{"compound": "α-LiFeO2-type LiInO2", "method": "r2SCAN meta-GGA", "bulk modulus [GPa]": 108}
{"compound": "tetragonal BiOBr", "space_group": "P4/nmm", "system": "(001) surface", "method": "r2SCAN meta-GGA", "ionization potential [eV]": 7.5, "experimental value": "BiOBr (P4/nmm): ionisation energy 5.94 eV (as-prepared powder, UPS)"}
{"compound": "ZrNbRh6", "space_group": "P63/mmc", "method": "r2SCAN meta-GGA", "net moment [μB per atom]": 0.0}
{"compound": "Ta2W5Mo5", "space_group": "C2/m, #12", "method": "r2SCAN meta-GGA", "volume [Å³ per atom]": 16}
{"compound": "Ti10Ge3Si3", "space_group": "P-62m, #189", "method": "r2SCAN meta-GGA", "bulk modulus [GPa]": 143}
{"compound": "La4Mg", "space_group": "I4/mmm, #139", "method": "r2SCAN meta-GGA", "bulk modulus [GPa]": 27}
{"compound": "CaFe2O4-type SrY2O4", "system": "(001) surface, atoms: as cut", "method": "r2SCAN meta-GGA", "semilocal ionisation energy [eV]": 6.61, "semilocal electron affinity [eV]": 2.31}
{"compound": "CaNi2Ge2", "space_group": "I4/mmm", "system": "(001) surface, no spin", "method": "r2SCAN+rVV10", "surface energy [J/m²]": 1.4}
{"compound": "CuMg2InSe4", "space_group": "Cm, #8", "method": "r2SCAN meta-GGA", "bulk modulus [GPa]": 53}
{"compound": "Ag4In3(AsSe6O24)(SeO4)2", "space_group": "C2/m", "system": "(42-1) surface", "method": "r2SCAN meta-GGA", "surface energy [J/m²]": 0.4}
{"compound": "Ca3CuAg", "space_group": "P2_1/m, #11", "system": "(101) surface", "method": "r2SCAN meta-GGA", "surface energy [J/m²]": 0.6}
{"compound": "Pb7ZnSn24Te32", "space_group": "R3m, #160", "method": "HSEsol", "volume [Å³ per atom]": 32}